| Crystal | Symmetry | Case | Functional | Remark | Result |
|---|---|---|---|---|---|
| electron-impact dissociative ionization of gaseous Mn(OH)(Me-amd) to Mn(OH)⁺ and neutral Me-amd, with 2 electrons leaving | - | Me-amd: N,N'-dimethylacetamidinato | r²SCAN-D4//ωB97X-D3(BJ) | not checked against measurements | thermodynamic threshold energy at 0 K 11.15 eV |
| fluorinated monoclinic HfO2(-111) surface with 18.3 F atoms per nm² | - | recoil ejection of F from the surface, θ = 25° from the outward normal, φ random over open azimuths, highest atom F bound to the surface by 1 F-Hf bond, ER = 8.179 eV, 1.31 nm² cell, T = 0 K, one trajectory | r²SCAN molecular dynamics | - | kinetic energy of the fluorine atom's motion normal to the surface at 7.25 fs into the trajectory 4.98 eV; kinetic energy of the fluorine atom's motion normal to the surface at 14.62 fs into the trajectory 3.43 eV; kinetic energy of the fluorine atom's motion normal to the surface at 23.4 fs into the trajectory 2.40 eV; kinetic energy of the fluorine atom's motion normal to the surface at 35.52 fs into the trajectory 1.72 eV; kinetic energy of the fluorine atom's motion normal to the surface at 47.24 fs into the trajectory 1.41 eV |
| β-Si3N4 (0001) with surface densities of 6.0 nm⁻² for NH2 and 6.0 nm⁻² for NH | - | surface N atom (bonded to H and Si, and to Si of the adsorbate; donating an H bond to N; 0.1 Å above the adsorbate-free surface's top heavy atom) beside the adsorbed product of the step N-SiH(NMe2)2* + H → N-Si(NMe2)2* + H2 (earlier: SiH(NMe2)3 binds at N-H and loses NMe2 as HNMe2), surface coverage 0.67 nm⁻² | HSE06 ΔSCF on r²SCAN+rVV10 geometries | its lab check passed, but had no case like this; the product may have lower forms | N 1s BE (vs. E_vac of the adsorbate-free surface, one-point calibration to experiment) 401.35 eV; N 1s BE shift from the substrate signal 0.91 eV |
| tetragonal rutile tin dioxide | - | vacancy-Nb pair (V(Sn)–Nb(Sn)), charge -2, spin 1/2, about C1 symmetry, nucleus: O with 3 Sn at 2.07 to 2.08 Å, 2.62 Å from the atom with the most spin | PBEsol on HSE06 geometries | - | isotropic hyperfine parameter a for ¹⁷O -8.69 MHz; uniaxial hyperfine constant b of the oxygen-17 nucleus (A∥ = a + 2b) -18.2 MHz; ¹⁷O quadrupolar coupling constant CQ 4.83 MHz; integrated spin magnetization in the atom's Voronoi volume 0.112 electrons |
| Cl in-diffusion at the Mo/Si-terminated tetragonal MoSi2(110) surface | - | Cl coverage 1.9 nm⁻², inward, lowest-energy surface site → lowest-energy site at 2.15–4.3 Å depth | rev-vdW-DF2 + harmonic transition-state theory | not checked against measurements; a lower route may have been missed; the saddle leads to a state with a displaced host atom | log₁₀ k (T = 200 °C, k in s⁻¹) -89.4; log₁₀ k (T = 300 °C, k in s⁻¹) -71.8; log₁₀ k (T = 400 °C, k in s⁻¹) -59.5 |
| solid Gd(C12H22NO2)3 (C12H22NO2 has SMILES CCC(C=C([O-])C(C)(C)C)=NCCOC) | - | molecular crystal, sp. gr. P-1, Z(primitive) = 2, assumed isotypic with the Nd analogue | rev-vdW-DF2 | - | frequency of the lowest optical mode at the Γ point 25 cm⁻¹ |
| AlCu3 | Pmmn | free-standing 0.39 nm thick (010) film, [100] transport at 300 K, Al/Cu-terminated on both sides, 3 atomic layers, axes chosen so that a is shorter than b | RPBE on rescaled r²SCAN geometries | not checked against measurements | conductance per unit width in the ballistic limit (Fermi energy shifted by -0.2 eV) 6.46 G₀/nm; conductance per unit width in the ballistic limit (Fermi energy shifted by -0.1 eV) 6.60 G₀/nm; conductance per unit width in the ballistic limit (Fermi energy shifted by +0.1 eV) 5.47 G₀/nm; conductance per unit width in the ballistic limit (Fermi energy shifted by +0.2 eV) 4.91 G₀/nm |
| substrate-free HfO2 film 6 cation layers thick, cut parallel to the (001) plane of the monoclinic P21/c crystal | - | (2×1) surface supercell, unpassivated, 1 Ba_Hf + 1 V_O per 53 Å², dopants in the central layers | r²SCAN+rVV10 | not checked against measurements | mean Ba ECoN 7.2; mean Ba–ligand bond length 2.601 Å; average q_Bader(Ba) 1.54 e; minimum distance between Ba and the oxygen vacancy 1.58 Å; mean Δ(bond vector) far from dopants 0.05 Å |
| fourth transition state in the aqueous cleavage of the Si-Si bond of SiHF2-SiH3 (a cluster model of silicon) by HF2⁻ with NH4⁺ | - | 3 further explicit waters, etchant at 1 mol/L, its parts already together, associative path; at this point: 2 H transfers | B3LYP-D4/C-PCM | - | Si–Si(leaving group) distance 5.332 Å; magnitude of the imaginary vibrational frequency 716 cm⁻¹ |
| C-doped GaAlAs2 (P-4m2, 3.12% of As sites substituted, 6.8×10²⁰ cm⁻³) | - | ordered alloy, periodic dopants in charge state q = 0, undoped lattice parameters from r2SCAN, w/o SOC | HSE06 on r²SCAN geometries | this method missed its lab check | calculated shift in band-gap energy when the undoped host is given as many holes, balanced by a uniform negative background charge -0.014 eV; blue shift of the absorption edge of the undoped host at the same hole concentration in jellium 0.247 eV; optical mass of the pristine host at the same hole density with compensating jellium 0.468 m_0; unscreened intraband plasma energy ħω_p of the undoped host cell charged with an equal number of holes in jellium 1.42 eV |
| titanium carbide | Fm-3m | I interstitial defect, ground-state site, kick-out geometry with I on the C site, I neighbors: 6 Ti and 13 C, matrix C shifted off-lattice, I source gas: I2 | PBEsol on rescaled r²SCAN geometries | not checked against measurements; the small cell strains the interstitial, raising its energy | E_sol (no ZPE) 8.98 eV; solution energy including r2SCAN zero-point energy 9.02 eV |
| Mo(110), with half a layer of O in threefold hollows (2×1) | - | gain peak (mostly the symmetric N-H stretch of NH2 bonded to Mo and N) in the infrared difference spectrum (after less before, reacting groups only, field normal to the surface, 20 cm-1 line width) of the step N2H4 → NHNH2* + H* (N2H4 dissociates at a bond to H), 1.1 nm² cell | r²SCAN+rVV10 | not checked against measurements; the product may have lower forms | height-matched single-line IR intensity gained per simulation cell 1.5 km/mol |